formula  case  theory  net Bader charge on N in the ground state [e]  defect-induced change in the Bader charge on nitrogen [e]
β-Si3N4  gold interstitial (Au_i), charge +1, atom: N with 3 Si at 1.77 to 1.78 Å and 1 Au at 2.37 Å, 2.4 Å from the defect  DFT-r2SCAN  -2.20  0.11